{"formula": "Mg5Hf", "sg": "No. 65", "xc": "r²SCAN", "calculated band gap [eV]": 0.00}
{"formula": "cubic perovskite strontium metasilicate", "case": "uniaxial [110] strain of -2.4%", "xc": "r²SCAN", "frequency of the lowest Γ-point optical mode (negative values denote imaginary frequencies) [cm^-1]": 247.8, "mean κ_lat (T = 300 K) [W m-1 K-1]": 17.12, "isotropic average of the lattice thermal conductivity tensor at room temperature in the absence of isotopic disorder [W m-1 K-1]": 17.23}
{"formula": "Ag2CaTe2", "sg": "No. 164", "xc": "vdW-DF3-opt2", "volume [Å^3/atom]": 27.1}
{"formula": "Bi2ScYO8", "sg": "No. 3", "xc": "r²SCAN", "theoretical density [g cm⁻³]": 7.123, "⟨d_NN⟩ [Å]": 2.092, "lattice parameter a [Å]": 5.094, "unit cell dimension b [Å]": 5.772, "c [Å]": 5.400, "conventional-cell β [deg]": 93.43}
{"formula": "ScPt5P", "sg": "P4/mmm", "xc": "OFR2", "volume [Å^3/atom]": 15.4}
{"formula": "Cu2Ge", "sg": "Fm-3m", "xc": "WC", "remark": "without LO-TO splitting", "highest-frequency Γ mode without LO–TO splitting [cm^-1]": 215}
{"formula": "Zn2SrMgO4", "sg": "No. 121", "xc": "GGA-PBEsol", "Θ_D (elastic) [K]": 383.0}
{"formula": "Rh3V2Mg", "sg": "No. 123", "xc": "GGA-PBEsol", "remark": "without LO-TO splitting", "highest-frequency Γ mode without LO–TO splitting [cm^-1]": 291}
{"formula": "NbTi2Si2", "sg": "No. 127", "xc": "HSE12", "density of electronic states g(E) within roughly 0.2 eV on either side of the Fermi level [states/eV per atom]": 0.302}
{"formula": "Al2B3N5", "sg": "No. 44", "case": "-2% (001) biaxial strain", "xc": "TM", "strain energy E_s [meV/atom]": 10.74, "average in-plane normal stress (+ tensile, − compressive) [GPa]": -11.36}
{"formula": "Nb5W", "sg": "No. 12", "xc": "HSE", "remark": "without LO-TO splitting", "highest-frequency Γ mode without LO–TO splitting [cm^-1]": 222}
{"formula": "Sr3CaN4H2", "sg": "P1", "xc": "HSE", "density of electronic states g(E) within roughly 0.4 eV on either side of the Fermi level [states/eV per atom]": 0.189, "mixing energy relative to Sr2N2H and Ca2N2H in the C2/c structure [meV/atom]": 5.912}
{"formula": "MgCu2Zn", "sg": "P4/mmm", "xc": "r²SCAN", "ΔE_f [eV per atom]": -0.07}
{"formula": "Ti3C2V", "sg": "No. 194", "xc": "SCAN+rVV10", "volume [Å^3/atom]": 12.3}
{"formula": "Zn3Cd4S6Se", "sg": "No. 160", "case": "-1% (0001) biaxial strain", "xc": "r²SCAN", "frequency of the lowest Γ-point optical mode (negative values denote imaginary frequencies) [cm^-1]": 23.83}
{"formula": "InCd9Sb2", "sg": "No. 164", "xc": "GGA-PBEsol", "calculated band gap [eV]": 0.00}
{"formula": "Bi2MnTiBaO", "sg": "No. 47", "xc": "GGA-PBEsol", "remark": "doubtful: it relaxed to a cell whose proportions differ from the given one's by over 8%", "ΔE_f [eV per atom]": -0.99}
{"formula": "CuPdCa2N2", "sg": "No. 47", "xc": "PBEsol+SOC", "calculated band gap [eV]": 0.00}
{"formula": "TaMo3Se6Te2", "sg": "No. 10", "xc": "r2SCAN+rVV10", "density of electronic states g(E) within roughly 0.4 eV on either side of the Fermi level [states/eV per atom]": 0.503}
{"formula": "Sc2SbBi", "sg": "P63/mmc", "case": "at 2 GPa", "xc": "PET-OMat-S (machine-learned potential)", "frequency of the lowest Γ-point optical mode (negative values denote imaginary frequencies) [cm^-1]": 55.64}
{"formula": "Ru2RhNiAl4", "sg": "Pmm2", "case": "-3% uniaxial strain along [100], other dimensions held", "xc": "HISS", "calculated band gap [eV]": 0.00}
{"formula": "ordered Ga0.25Al0.75N", "sg": "No. 12", "case": "pressure: 4 GPa", "xc": "r²SCAN", "longest Ga–neighbour distance in the first coordination sphere [Å]": 2.068, "(V − V_0)/V_0 [%]": -1.431}
{"formula": "RuMo3", "sg": "No. 223", "xc": "HSE", "calculated band gap [eV]": 0.00, "measured": "band gap = 0 eV (A15, a metal, no gap)"}
{"formula": "Mo5RhAl2", "sg": "P-4m2", "xc": "r²SCAN", "density of electronic states g(E) within roughly 0.2 eV on either side of the Fermi level [states/eV per atom]": 0.703}
{"formula": "InRh2Mg", "sg": "No. 123", "xc": "GGA-PBEsol", "remark": "without LO-TO splitting", "highest-frequency Γ mode without LO–TO splitting [cm^-1]": 295}
{"formula": "ordered Cd0.8Hg0.2Se", "sg": "No. 160", "case": "pressure: 8 GPa", "xc": "DD-RSH-CAM", "calculated band gap [eV]": 1.52}
{"formula": "PbSr4S5", "sg": "No. 139", "xc": "PET-OMAD-S (machine-learned potential)", "ΔE_f [eV per atom]": -1.88}
{"formula": "Zn5Au", "sg": "No. 189", "xc": "r²SCAN", "remark": "without LO-TO splitting", "highest-frequency Γ mode without LO–TO splitting [cm^-1]": 205}
{"formula": "ordered Na0.5Li0.5SnBr3", "sg": "No. 146", "xc": "GGA-PBEsol", "calculated lowest direct bandgap [eV]": 2.372}
{"formula": "CaMgS2", "sg": "No. 166", "xc": "r²SCAN", "calculated band gap [eV]": 3.20}
{"formula": "TiSiO4", "sg": "Pnc2", "xc": "HSE", "transverse sound velocity v_t of the polycrystalline aggregate [km s⁻¹]": 5.470, "Θ_D (elastic) [K]": 881.1}
{"formula": "InPt2Mg", "sg": "No. 123", "xc": "GGA-PBEsol", "remark": "without LO-TO splitting", "highest-frequency Γ mode without LO–TO splitting [cm^-1]": 321}